First-principles data

| Compound | Symmetry | System | Functional | Remark | Result |
|---|---|---|---|---|---|
| amorphous SiO2 capped with amorphous Al2O3 | - | Al atom (bonded to 4 O at 1.73 to 1.85 Å; 2.3 Å from the defect's centre; 3.6 Å into the amorphous Al2O3 from the interface) at an O vacancy (charge 0; 5.2 Å into the amorphous Al2O3 from the interface) in a stack | r2SCAN ΔSCF on HSE06 geometries | atoms' shifts narrowly missed their lab check; one small model of the interface; the frozen core made Al's shifts 12% off in test molecules | Al 2p core-level shift with respect to the mean binding energy in the interior of a-Al2O3 without the defect -0.04 eV |
| the transition state of the gas-phase reaction Ti(N(CH3)2)4 + SiH3NHSiH3 → Ti(N(SiH3)2)(N(CH3)2)3 + HN(CH3)2 | - | singlet path, step 2 of 2; second reactant: a molecular model of an imide bridge; surface modeled: silicon nitride | ωB97X-D3(BJ) | - | hydrogen–nitrogen distance for the bond that the reaction forms 1.12 Å; Mayer bond order of the new H–N bond made by the reaction 0.70 |
| one N atom on free-standing monolayer h-BN with a single B vacancy whose 3 rim atoms are replaced by O | - | TS geometry for crossing the membrane | HSE06-D3(BJ) on r2SCAN+rVV10 geometries | the highest hop lies on one face, not in the crossing; the top is a crossing of two spin states, not a saddle; changing places with one of the sheet's atoms may be far easier | total magnetization 1 μ_B; largest absolute site moment pointing against the main moment, in its PAW sphere 0.20 μ_B; magnitude of the largest atomic moment in its PAW sphere 0.91 μ_B; calculated gap between the highest occupied and lowest unoccupied states at Γ for a sheet supercell of 71 atoms 1.92 eV |
| polar orthorhombic (Pca21) ZrO2 with La on 6.25% of the cation sites and Ta on 6.25% of the cation sites | - | (001) epitaxial film, biaxial strain of -2%, alloy modelled by one Zr28La2Ta2O64 SQS, spatially uniform switching via a tetragonal structure | DFT-PBEsol | the same calculation in r2SCAN+rVV10 missed its lab check; real films switch at far lower fields | intrinsic E_c from the steepest slope of the path (forward) 7.3 MV/cm; intrinsic coercive field for backward switching, from the steepest slope of the energy path 8.1 MV/cm |
| non-crystalline Ga-Zn oxide of metal composition Ga:Zn = 1:1 | - | Zn atom (bonded to 4 O; to 3 O without the defect; 3.19 Å from the defect) at an O vacancy (charge +2; the missing O was bonded to 2 Ga and 1 Zn; nearest metals Zn at 1.8 Å, Ga at 2.0 Å, Ga at 2.4 Å, Ga at 3.0 Å and Zn at 3.2 Å) | HSE06 on r2SCAN geometries | such values missed their lab check; a learned potential made the glass | ⁶⁷Zn quadrupole coupling constant (C_Q) 23.1 MHz |
| bare tetragonal W2N(001), of the β-Mo2N type | - | ordered monolayer of the phosphonic acid C18H39O3P (R-PO(OH)2 → RPO3H* + ½ H2, R = octadecyl), 3.64 molecules per nm², 2 per cell | BEEF-vdW on rev-vdW-DF2 geometries | not checked against measurements | φ (uncoated substrate) 4.18 eV |
| AlIr | Pm-3m | isolated [111] wire in vacuum, 2 nm in diameter,, 122 atoms per unit cell, composition Al61Ir61, T = 300 K, transport along the wire axis | RPBE on rescaled r2SCAN geometries | not checked against measurements | ballistic Landauer conductance 9.39 G₀; area-specific ballistic conductance G_bal/A 0.225 ×10¹⁵ S/m²; conductance per unit cross section relative to bulk in the ballistic limit 0.692; fraction of bulk conductivity at the same constant scattering time 0.281 |
| Si (silicon) | - | pair made of a substitutional Bi atom and a substitutional Pt atom, charge 0, spin 1/2, about Cs symmetry, nucleus: Si with 4 Si at 2.35 to 2.36 Å, 5.6 Å from the atom with the most spin | r2SCAN on HSE06 geometries | the ground state is unsure | site spin magnetisation (Voronoi-cell integration) 0.031 electrons |
| (V_N + H) near the interface of GaN(0001) with overlying Al2O3 | - | 6.2 Å inside GaN from interface 2, Al2O3/GaN on the (000-1) N face | DFT-HSE06 | one site in one model; a metastable level; this method missed its lab check | +1/0 CTL relative to the GaN VBM 1.97 eV |
| bare monoclinic HfO2(-111) | - | one impact of a neutral 50 eV Ar atom, incident at 55° from the normal, on a line that passes 1.49 Å from O 0.6 Å below the top and 0.70 Å from Hf 0.9 Å below the top, slab at 0 K, depths below the host's highest atom, negative above it | r2SCAN molecular dynamics | one trajectory, not a mean | r(projectile–nearest atom) at t = 0.8 fs 3.87 Å; r(projectile–nearest atom) at t = 5 fs 3.50 Å; r(projectile–nearest atom) at t = 9.2 fs 3.22 Å; r(projectile–nearest atom) at t = 13.4 fs 3.05 Å; r(projectile–nearest atom) at t = 17.6 fs 3.02 Å; r(projectile–nearest atom) at t = 21.7 fs 2.87 Å |
| GaN (0001) bearing three Cl atoms for each four Ga atoms of the top layer | - | one impact of a neutral 5 eV H atom, incident normal to the surface, aimed at a point 0.1 Å from the highest Ga atom, on a line 1.78 Å from Cl 1.8 Å above the top and 1.85 Å from Cl 1.8 Å above the top, slab at 0 K, at the time of maximum force acting on the projectile | DFT-r2SCAN | not checked against measurements; one trajectory, not a mean | potential energy relative to the slab at rest and the projectile at infinity 4.71 eV |
| Si-site vacancy at the Si/W-terminated (103) facet of WSi2 (C11b) | - | unreconstructed | DFT-r2SCAN | this method missed its lab check on pure metals' adatoms; this ideal face wouldn't be stable in equilibrium; may not be converged with the cell's size | Arrhenius activation energy for diffusion (formation + migration) in direction [010], stoichiometric material at 300 °C 2.13 eV; diffusion activation energy Q = E_f + E_m across [010], stoichiometric crystal at 300 °C 2.91 eV |
| Zr | P63/mmc | Ti on Zr's site at the prismatic ⟨a⟩ edge dislocation, Burgers vector 1/3⟨11-20⟩, line along [0001], glide plane (1-100), one defect per 10.2 Å of line | DFT-PBEsol | - | Ti nearest-neighbour distance at the dislocation core 2.87 Å; q_Löwdin(Ti) at the dislocation core 0.35 e; distance of the lowest-energy site from the dislocation core centre 1.8 Å; excess Voronoi cell volume at its preferred segregation site in the solute-free core -4.2 % |
| monoclinic gallium oxide | - | substitutional vanadium impurity at the Ga site, charge +1, spin 1/2, on the Ga site with 6 O at a mean 2.00 Å, about Cs symmetry, nucleus: Ga with 6 O at 1.93 to 2.08 Å, 3.07 Å from the atom with the most spin, mean of 2 alike | r2SCAN on HSE06 geometries | the isotropic part lacks core polarization; in a test radical the isotropic part was over 25% off the all-electron value | gallium-69 contact hyperfine constant 109 MHz; b(⁶⁹Ga) (axial hf term, A∥ = a + 2b) 2.25 MHz |
| amorphous SiO2 surface carrying 4.1 × 10¹⁴ OH/cm² | - | band of the bend of OH bonded to Si (the highest in wavenumber of 3 such; one mode per cell) at the reacting site before the step O-H* + SiMe3(NMe2) → O-SiMe2(NMe2)* + CH4, 1.5 nm² supercell | DFT-PBEsol | such values missed their lab check in r2SCAN+rVV10; one small patch, and a learned potential made the glass | harmonic vibrational wavenumber ν̃ 1176 cm^-1 |
| additional Ar atom in a-Ti35Al15N50 | - | in one cell, at the highest saddle of the easiest endless path, with nearby atoms Ti 2.41, Ti 2.49, Ti 2.60, N 2.64, N 2.66, Ti 2.66, N 2.72, N 2.76, Ti 2.84 Å away, without zero-point energy | RPBE on rescaled r2SCAN geometries | not checked against measurements; the glass itself settled at a site, which makes this unsure; a most stable site has a host atom moved to another place, and a lower one may have been missed; an unconverged hop may be higher; for H in metallic glasses such barriers are mostly above the measured ones; a learned potential made the glass | E_a for diffusion 4.55 eV |